Simulation summary

Mn impurity in the coherent twin boundary (Σ3 [1-10](111) symmetric tilt) of FCC Ir, 1.3 solute atoms/nm² / RPBE (remark: the same calculation in r2SCAN missed its lab check) / lowest segregation energy E_seg,min with respect to the most stable solute site in bulk Ir (negative if bound) -0.10 eV
O diffusion along the coincidence interface of Ir(111) with two sheets of graphene, matched at 13:16 surface cells, rotated by 13.9°, graphene strained by -0.5% and -0.5% / rev-vdW-DF2 (remark: the same calculation in r2SCAN missed its lab check; an idealized interface) / segregation energy from the Ir lattice interior, most stable bulk site as reference (negative = stable segregation) -3.57 eV